TaMoW2Se8 [Pmm2] by rev-vdW-DF2 → average volume per atom 20.9 Å³ per atom
Ag<sub>2</sub>AlGaS<sub>4</sub> [I-4] by DFT (LDA) → average volume per atom 20.3 Å³ per atom